First-principles data

## KMnSbI6 (space group P312), neutral I vacancy, 27-atom cell
HSE06 results
remark: doubtful
computed maximum bandgap in the neighbourhood of the Fermi energy: 1.490 eV

## orthorhombic LaTiO$_3$ (space group Pnma, No. 62), (100) slab, t$_{film}$ = 5.6 Å
HSE06 results
density of states N(E) averaged over approximately E$_F$ ± 0.2 eV: 0.289 states/eV per atom